First-principles data

| Compound | Symmetry | Case | experiment | Functional | Remark | Result |
|---|---|---|---|---|---|---|
| rhombohedral NiFe | #166 | - | Fe0.5Ni0.5 (alloy, Fm-3m): ordered moment 2.54 μB (single crystal, for Fe, 300 K, disordered, neutron scattering) | r2SCAN+rVV10 | - | electronic density of states near the Fermi level (within about 0.2 eV) 0.913 states/eV per atom; mean carrier speed at the Fermi energy 3.600 10⁵ m/s; spin polarisation near the Fermi level -71.19 %; maximum site-projected spin moment 2.868 μB |
| ω-zirconium | - | - | - | PBE | - | electronic density of states near the Fermi level (within about 0.2 eV) 0.946 states/eV per atom; mean carrier speed at the Fermi energy 3.469 10⁵ m/s |
| orthorhombic BaPb2Sb2 | #36 | - | - | SCAN | doubtful | electronic density of states near the Fermi level (within about 0.2 eV) 0.222 states/eV per atom |
| CSi3 | P3m1 | -0.5% biaxial strain in the (0001) plane | - | LDA | - | electronic density of states near the Fermi level (within about 0.2 eV) 0.178 states/eV per atom |
| tetragonal SnV4Ge5 | #82 | - | - | r2SCAN | - | electronic density of states near the Fermi level (within about 0.2 eV) 0.828 states/eV per atom |
| orthorhombic Mn3FePd3Ni | #44 | uniaxial strain ∥ [100]: +1.5% | - | AM05 | not the ground state | electronic density of states near the Fermi level (within about 0.2 eV) 0.842 states/eV per atom; spin polarisation near the Fermi level -63.86 %; maximum site-projected spin moment 3.691 μB |
| V2SSe3 | P3m1 | on the lattice of Nb2SSe3 | - | vdW-DF-C09 | - | electronic density of states near the Fermi level (within about 0.2 eV) 0.489 states/eV per atom; spin polarisation near the Fermi level -57.21 %; maximum site-projected spin moment 0.933 μB |
| 211 MAX phase Zr2AlC | - | under 3 GPa pressure | - | r2SCAN | - | electronic density of states near the Fermi level (within about 0.2 eV) 0.318 states/eV per atom |
| tetragonal WGeSi | #107 | - | - | revPBE | - | electronic density of states near the Fermi level (within about 0.2 eV) 0.179 states/eV per atom; mean carrier speed at the Fermi energy 4.682 10⁵ m/s |
| TiSSe | P-3m1 | - | - | LDA | - | electronic density of states near the Fermi level (within about 0.2 eV) 0.281 states/eV per atom |
| orthorhombic ScNbSn4 | #22 | - | - | r2SCAN | - | electronic density of states near the Fermi level (within about 0.2 eV) 0.368 states/eV per atom |
| orthorhombic WRuCuAl | #47 | - | - | r2SCAN | - | electronic density of states near the Fermi level (within about 0.2 eV) 0.414 states/eV per atom; mean carrier speed at the Fermi energy 5.507 10⁵ m/s |
| monoclinic HfTiGe2Si2 | #5 | under biaxial strain of +2.4% in the (001) plane | - | PBE | - | electronic density of states near the Fermi level (within about 0.2 eV) 0.345 states/eV per atom |
| orthorhombic TiPtSiGe | #31 | - | - | r2SCAN | - | electronic density of states near the Fermi level (within about 0.2 eV) 0.363 states/eV per atom |
| 211 MAX phase vanadium aluminum carbide | - | uniaxial strain ∥ [11-20]: -1.2% | - | PBEsol | - | electronic density of states near the Fermi level (within about 0.2 eV) 0.550 states/eV per atom; elastic strain energy 1.781 meV per atom; uniaxial stress (+ tensile, − compressive) -3.847 GPa |
| rhombohedral SrSnCSe | #160 | under 2 GPa pressure | - | PBE | doubtful | electronic density of states near the Fermi level (within about 0.2 eV) 0.328 states/eV per atom |